Simulation summary

With GW (G₀W₀@PBE), we obtain for orthorhombic Ca<sub>3</sub>AsSb in #25 a theoretical smallest direct gap of 1.592 eV.
With PBEsol, we obtain for ZrTiPd2Sn2 in P-4m2 (at 2 GPa) (remark: without LO-TO splitting) a highest zone-center phonon of 234 cm-1.